[ωB97M-V//ωB97X-D3(BJ)] breakup of the free negative ion YH3⁻ into YH2 and H⁻ fragments (remark: not checked against measurements): reaction energy for dissociation at 0 K = 3.07 eV
[ωB97M-V/SMD//B3LYP-D4] the first transition state in the aqueous cleavage of the Zn-O bond of Zn(OH)(H2O)2-OIn(OH)2(H2O) (a cluster model of an oxide of In, Ga, Zn or Sn, such as IGZO or ITO) by oxalic acid, 3 further explicit waters, etchant at 1 mol/L, a path on which the metal first binds the new group; at this point: Zn-O forms: Zn–O(leaving group) Wiberg bond index = 0.17, net atomic charge of the zinc centre from intrinsic atomic orbitals = 1.57 e, IAO-derived partial atomic charge on the O being displaced = -1.01 e
[scalar-relativistic r²SCAN] Sr–Cd pair (neutral atoms, isolated), lowest state identified, spin-unrestricted SCF: total spin squared ⟨S²⟩ at an interatomic distance of 0.3 Å = 2.07, total spin squared ⟨S²⟩ at an interatomic distance of 0.35 Å = 2.02, total spin squared ⟨S²⟩ at an interatomic distance of 0.4 Å = 0.83, total spin squared ⟨S²⟩ at an interatomic distance of 0.45 Å = 6.02, total spin squared ⟨S²⟩ at an interatomic distance of 0.5 Å = 2.01, total spin squared ⟨S²⟩ at an interatomic distance of 0.6 Å = 6.01
[rev-vdW-DF2//r²SCAN+rVV10] bare m-ZrO2(-111) surface, etch step HBr(g) → Br (on 1 Zr) + H (on 1 O) (HBr splitting its H-Br bond, starting over Zr and O), 1.33 nm^2 surface supercell (remark: not checked against measurements): E(product) − E(separated reactants) = -1.87 eV
[optB88-vdW//rev-vdW-DF2] surface reaction CH2C(O)CH2O(ads) + O(ads) → CH2C(O)CHO(ads) + OH(ads) on Cu(111) (remark: the same calculation in rev-vdW-DF2 missed its lab check): activation barrier with respect to the separately adsorbed reactants = 1.16 eV
[r²SCAN] a-InGaZnO4 at a low density of 5.53 g/cm³, O atom (bonded to 2 Ga and 1 Zn; 2.72 Å from the defect) at interstitial H (charge +1; as a hydroxyl; nearest metals Zn at 2.5 Å, Ga at 2.7 Å, In at 2.8 Å, Zn at 2.9 Å and Zn at 3.0 Å) (remark: not checked against measurements; a learned potential made the glass; without the cell's charged background, about 0.2 eV higher per unit of positive charge; with the core hole its sign may differ): initial-state oxygen 1s core-electron binding energy minus its mean value in the film without defects = -0.37 eV, O 1s binding energy shift without final-state effects, relative to the same atom in the absence of the defect = 0.23 eV
[HSE06] alpha-quartz SiO2 (P3221), Cu on Si's site, in its lowest form at each charge (remark: not checked against measurements): ΔV_rel (q = -2, EF = EV) = 12.9 Å³, relaxation volume for q = -2, EF at the CBM = -20.8 Å³
[harmonic transition-state theory on RPBE//rev-vdW-DF2] the reaction C2H4* → CH2CH* + H* on Al-terminated γ-TiAl(110) (remark: the reactant is unbound in this method, so this means little): base-10 logarithm of the forward reaction rate constant in s⁻¹ at 200 °C = 9.5, base-10 logarithm of the forward reaction rate constant in s⁻¹ at 300 °C = 10.1, base-10 logarithm of the forward reaction rate constant in s⁻¹ at 400 °C = 10.6
[LDA] orthorhombic HfO2 (space group Pbca, antipolar), coherent with the (011) plane of the polar phase at 0% biaxial strain, in its own most stable orientation (remark: not checked against measurements): ΔE relative to the polar Pca2_1 film = -18.3 meV per formula unit
[PBEsol on r²SCAN geometries] amorphous HfO2 between Pt(111) electrodes, model's 4 Pt atoms bonded to nine Pt in the electrode in a stack (remark: atoms' shifts narrowly missed their lab check; one small model of the interface; the stack has a lower, rebuilt form): average initial-state Pt 4f chemical shift from the mean binding energy in the electrode interior = -0.32 eV, lowest initial-state Pt 4f chemical shift referenced to the mean peak position inside the electrode = -0.36 eV, maximum Pt 4f initial-state CLS with respect to the average line position in the electrode interior = -0.29 eV
[r²SCAN-D4//ωB97X-D3(BJ)] gas-phase dissociative electron attachment e⁻ + Ti(OiPr) → Ti⁻ + OiPr (remark: not checked against measurements; a ground state's spin is unsure): thermochemical threshold at 0 K = 3.79 eV
[r²SCAN+rVV10] Ga-for-Te substitution in a freestanding monolayer of GaTe (remark: not checked against measurements): neutral formation energy referenced to solid Ga and solid Te = 2.40 eV, neutral-state formation energy at the Ga-rich chemical potential limit = 1.69 eV, neutral-state formation energy at the Te-rich chemical potential limit = 3.12 eV